Au3 C6 Cs1 K2 in C2/m by revPBE0 (remark: doubtful: it includes the strain energy of another functional's geometry) → alloy formation enthalpy from the P4/mmm parent compounds CsAuC₂ and KAuC₂ 10.18 meV atom⁻¹